DFT results

r2SCAN+D3(BJ) run on monoclinic Al7GaP7As in No. 8 finished: static relative permittivity = 9.8
DFT (PBEsol) run on orthorhombic NaB6C in No. 38 finished: static relative permittivity = 7.7